| formula | space group | system | method | remark | result | observed |
|---|---|---|---|---|---|---|
| CuGeSiP3 | Cm | - | r2SCAN | - | magnetic moment 0.0 μ_B/atom | - |
| TlI | Cmcm, #63 | - | optB86b-vdW | - | E_form -0.6 eV/atom | formation enthalpy -123.8 kJ/mol, or -0.6416 eV/atom (298 K) |
| ordered InAs0.75P0.25 | P-43m, #215 | Mg_{i} center | the study of a defect (r2SCAN+rVV10, against HSE06's band edges) | - | mid-gap defect formation energy in the most favourable chemical-potential limit 0.58 eV; formation energy of the interstitial with the Fermi level at midgap, referenced to the pure element -0.30 eV | - |
| Pd5Sn2 | Pnma, #62 | - | r2SCAN | - | volume per atom 16 Å³ per atom | - |
| Ga2ZrO5 | Cmcm, #63 | - | HSE06 | - | theoretical bandgap energy 5.3 eV | - |
| RbCeTe2 | R-3m, #166 | (10-11) facet | r2SCAN+rVV10 | - | E_surf 0.5 J m-2 | - |
| V2CP MAX phase | P63/mmc, #194 | (10-10) facet | r2SCAN | - | work function Φ 4.8 eV | - |
| MgZr2N3 | Pnma, #62 | - | r2SCAN | - | G 168 GPa; elastic modulus 404 GPa | - |
| Ag8MnAs7Se16 | P-1, #2 | - | r2SCANh | - | E_form -0.2 eV/atom | - |
| Heusler YPd2Pb | Fm-3m | - | r2SCAN | - | calculated density 10.55 g/cm³; energy relative to competing phases 11 meV atom⁻¹; cohesive energy 4.53 eV/atom; electronic DOS g(E_F) 0.46 per eV per atom | - |
| Ba2TeO5 | P-1 | no spin | r2SCANh | - | theoretical lowest direct bandgap 4.32 eV; calculated density 6.37 g/cm³ | - |
| Zr2MoIn | P4/mmm, #123 | (110) facet | r2SCAN | on (110), with the saddle 0.54 eV below the gas | E_a(NH3(g) dissociative adsorption, r2SCAN) 0.00 eV | - |
| Sc3SbS | C2/c | - | r2SCAN+rVV10 | - | G 43 GPa; elastic modulus 109 GPa | - |
| BaY2NiO5 | Immm | - | r2SCANh | - | E_form -3.1 eV/atom | - |
| Mn3Pd7 | C2/m, #12 | (510) facet | r2SCAN | - | ΔE_ads of undissociated H2S at the r²SCAN level -0.53 eV | - |
| MgBe2Se3 | Cmc21, #36 | - | r2SCAN+rVV10 | - | magnetic moment 0.0 μ_B/atom | - |